At the r2SCAN level, Tl2AgAuGe2Te6 [No. 15] shows a net magnetization of 0.00 Bohr magnetons per atom.
At the r²SCAN+rVV10 level, Bi2O3 [C2/c] shows a mean refractive index change per unit pressure of 46.08 10⁻³ per GPa, a maximum stress-optic constant C of 46.3 per TPa, a maximum M2 (longitudinal acoustic mode) of 127.10 10⁻¹⁵ s³/kg and a maximum Brillouin figure of merit n⁷p²/(ρv) of 1029.9 10⁻⁹ m² s/kg.
According to r²SCAN, from the optical spectrum, Zr6S [No. 22] (wavelength: 633, thickness: 10) has a plasma frequency of the conduction electrons of 1.06 eV.
According to r2SCAN, RbMn8As4Te2 [No. 139] has a net magnetization of 0.00 Bohr magnetons per atom.